Calculated properties

We ran r2SCAN meta-GGA on Al4Ga2PtLa in P4/mmm and found that its density of electronic states at εF is 0.22 per eV per atom.

When Al4Sc3La in Pmma is calculated with r2SCAN meta-GGA, the density of electronic states at εF is 0.58 per eV per atom.

When Au8Ga2Si in C2/m is calculated with r2SCAN meta-GGA, the density of electronic states at εF is 0.27 per eV per atom.

We ran r2SCAN meta-GGA on ZnAuCuMn in F-43m and found that its density of electronic states at εF is 0.35 per eV per atom.

We ran r2SCAN meta-GGA on V2W3Cr2 in R-3m and found that its density of electronic states at εF is 0.41 per eV per atom.

When V4Mo3Al in P4/mmm is calculated with r2SCAN meta-GGA, the density of electronic states at εF is 0.55 per eV per atom.

We ran r²SCAN+rVV10 on Sn4SbTe2Se in P2/m and found that its density of electronic states at εF is 0.42 per eV per atom.

When Cu5Pd6V in Cmmm is calculated with r2SCAN meta-GGA, the density of electronic states at εF is 0.46 per eV per atom.